Simulation summary

According to r²SCAN+U, FeVSiO4 (space group C2/c) has a maximum on-site magnetic moment of 3.44 μB, a net magnetization of 0.00 T and an energy advantage of parallel spin alignment over the best alternative arrangement of -141 meV per magnetic atom.